DFT results

r2SCAN gives migration of Ni along a Σ3 [1-10](111) symmetric tilt grain boundary in fcc-Al (remark: this method missed its lab check) a Ni–V pair migration energy along [1-10] (Al sites) of 1.00 eV, a Ni–V pair migration energy along [11-2] (Al sites) of 1.00 eV, a migration energy of the Ni interstitial or interstitialcy along [1-10] of 0.71 eV and a migration energy of the Ni interstitial or interstitialcy along [11-2] of 0.71 eV.